Computed values

Compound, Symmetry, System, Functional, Remark, Result
FePt3Ni4, Immm, "(010) surface, 9.4 Å film", r²SCAN, -, N(E) within ~0.2 eV of E_F 0.861 states/eV per atom; largest atomic spin magnetic moment 3.540 Bohr magnetons
Ru4Pt3, I4/mmm, "(110) surface, 7.6 Å film", r²SCAN, -, N(E) within ~0.2 eV of E_F 1.149 states/eV per atom
cubic Pd₂P, #225, -, PBEsol, -, N(E) within ~0.2 eV of E_F 0.678 states/eV per atom; Fermi velocity averaged over the Fermi surface 5.708 10⁵ m/s; G_Hill 40.86 GPa; E_VRH 114.1 GPa; elastic tensor component C11 226.7 GPa; elastic tensor component C12 160.6 GPa
tetragonal NiRu₄Hf₅ (1 1 0) surface, #123, slab thickness = 6.8 Å, r²SCAN+rVV10, doubtful, N(E) within ~0.2 eV of E_F 0.583 states/eV per atom